DFT results

* Ir in No. 225, Os solute: PBEsol on r²SCAN geometries (remark: the same calculation in r2SCAN missed its lab check on differences between solutes) equilibrium activation energy for diffusion by the vacancy mechanism, relative to its most stable site 5.20 eV
* Re in No. 194, Bi solute: RPBE on r²SCAN geometries (remark: the same calculation in r2SCAN missed its lab check on differences between solutes) equilibrium activation energy for diffusion by the vacancy mechanism, relative to its most stable site 4.26 eV
* Mo in No. 229, Sb solute: r²SCAN (remark: this method missed its lab check on differences between solutes) equilibrium activation energy for diffusion by the vacancy mechanism, relative to its most stable site 4.25 eV